We ran DFT (PBEsol) on LiTaO3 (lithium tantalum oxide) in R3c (LiNbO3-type, (0001)[1-100] shear, other stress components relaxed) (remark: the same calculation in r2SCAN missed its lab check) and found that its ideal shear strength (first maximum of the true stress) is 8.20 GPa. We ran ωB97M(2)//PBE0-D3(BJ) on the gas-phase reaction Rh(dmap)3 + H2 → RhH(dmap)2 + Hdmap (dmap: 1-dimethylamino-2-propoxo) (remark: not checked against measurements; oxidative addition wasn't searched) and found that its ΔH^‡ at 298 K for one step, referenced to isolated reactants is 80.2 kJ mol⁻¹. We ran optB88-vdW//rev-vdW-DF2 on C4* (star) → CCC* + C* on Rh(111) (star-C4: three bare carbon atoms around a fourth) (remark: not checked against measurements) and found that its ΔE of reaction with adsorbates at infinite separation is -0.66 eV. When aqueous-phase scission of the germanium–oxygen bond in GeCl2(OH)-OGeH3 (a molecular model for GeO2) by the F⁻ ion (plus 3 explicit H2O, etchant conc. 1 M, proceeding associatively) is calculated with PBE0-D3(BJ)/SMD//B3LYP-D4 (remark: this method missed its lab check), the effective activation Gibbs energy at 25 °C (maximum rise above the lowest preceding minimum, reactants included) is 37.5 kJ mol⁻¹ and the log10 of the pseudo-first-order Eyring rate constant per bond in s⁻¹ at 25 °C and 1 mol/L etchant is 6.2. We ran RPBE-D3//r2SCAN+rVV10 on Si2H6 on the rutile SnO2(110) facet, hydroxylated with 4.7 terminal and 4.7 bridging OH per nm² (coverage 0.78 per nm², reacted: split into 2 × SiH3 (on O), 1 Si-Si bond opened) (remark: not checked against measurements; electrons probably enter the slab's conduction band, so it's sensitive to the cell and method; depends on the slab's thickness; other products may be lower) and found that its reactive chemisorption energy, gas-phase reference (negative = exothermic) is -1.42 eV. We ran PBEsol + Boltzmann transport with a constant relaxation time on CaCuIn2 in Cmcm (r2SCAN structure, axes a < c < b) (remark: the same calculation in r2SCAN missed its lab check on Hall coefficients for a constant mean free path) and found that its 295 K ordinary Hall coeff. (low field, B along a, − for electrons, + for holes) is -1.72 ×10⁻¹⁰ m³/C, its ordinary low-field Hall coefficient RH for B ∥ b at 295 K (negative for electrons) is 4.73 ×10⁻¹⁰ m³/C, its 295 K low-field ordinary Hall coefficient (B along c, electrons negative, holes positive) is 4.31 ×10⁻¹⁰ m³/C and its orientation-averaged normal Hall coefficient at 295 K (low field, negative for n-type conduction) is 2.44 ×10⁻¹⁰ m³/C. When tungsten interstitial migration in c-BN (path: the lowest for long-range travel, charge +2) is calculated with hybrid DFT (HSE06) (remark: not checked against measurements), the migration barrier Em is 1.98 eV. We ran PBE0-D3(BJ) on the gas-phase reaction SiCl4 + H2O → SiCl3(OH) + HCl and found that its reaction enthalpy at 298 K is -14.8 kJ mol⁻¹ and its entropy of reaction at 298 K and 1 bar is 18 J/(mol K). We ran DFT (PBEsol) on Al2O3 (aluminum oxide) in R-3c (α-Al2O3 structure type, compressed along [2-1-10] under uniaxial stress conditions) and found that its σ_true (compression positive) at compressive strain ε = 12% is 41.1 GPa, its σ_true (compression positive) at compressive strain ε = 13% is 41.7 GPa and its σ_true (compression positive) at compressive strain ε = 13.5% is 41.0 GPa. When Fe lattice-matched in-plane to an Cu(110) substrate (1 atomic layer) is calculated with r2SCAN+rVV10, the work function is 3.90 eV, the d_min(first layer–Cu_sub) is 2.47 angstrom, the Bader charge per atom in the first layer is 0.28 e, the surface-layer spin moment per atom, magnitude, from Hirshfeld analysis is 3.24 μ_B and the top-layer εd relative to EF is -1.62 eV. When tetragonal (P42/nmc) HfO2 with Er on 6.25% of the cation sites and compensating vacancies on 1.56% of the O sites (clamped to the polar phase's (111) plane at -2% biaxial strain, in its own lowest orientation, one quasi-random Hf30Er2O63 cell) is calculated with r2SCAN+rVV10 (remark: the tetragonal cell is distorted, and is tetragonal only on average), the mass density is 10.404 g/cc and the effective polar phonon frequency is 246 1/cm. When WO(CH3)Cl3 adsorbed on W(110) is calculated with r2SCAN+rVV10//rev-vdW-DF2 (remark: the same calculation in rev-vdW-DF2 missed its lab check; some starts fell apart, so it may be short-lived), the energy of formation from W(s), CH4(g), HCl(g), H2O(g) and H2(g) is -4.87 eV. When an O atom (bonded to 1 In, 1 Ga and 1 Zn at 1.77 to 2.18 Å) in amorphous In-Ga-Zn oxide (In:Ga:Zn = 5:1:3) (defect-free, quenched sample 1) is calculated with DFT (r2SCAN) (remark: such values missed their lab check; a learned potential made the glass), the oxygen-17 quadrupolar coupling C_Q is 4.22 MHz and the η (EFG) is 0.67. When hafnium-vacancy-assisted migration of hafnium-site zirconium in monoclinic HfO2 (path: the lowest for long-range travel along one line, charge -4) is calculated with DFT (PBEsol) (remark: not checked against measurements), the migration barrier Em is 3.00 eV. We ran rev-vdW-DF2 on CH3C(O)NCH/Ru(0001) and found that its shortest C-Ru distance (adsorbate C, surface Ru) is 2.03 angstrom, its shortest N-Ru distance (adsorbate N, surface Ru) is 2.14 angstrom, its shortest O-Ru distance (adsorbate O, surface Ru) is 2.17 angstrom, its d_max(C-H) within the adsorbate is 1.10 angstrom, its d_max(C-N) within the adsorbate is 1.39 angstrom and its intra-adsorbate C–C bond length is 1.49 angstrom. We ran BEEF-vdW on rev-vdW-DF2 geometries on an ordered monolayer of the thiol C2H6S (R-SH → RS* + ½ H2, R = ethyl) on clean Co(0001) (molecules packed at 3.81 per nm², 1 to a cell) (remark: not checked against measurements; uncertain by about 0.2 μB) and found that its adsorbate-induced shift in the spin moment of the FM slab is -0.5 μB per molecule.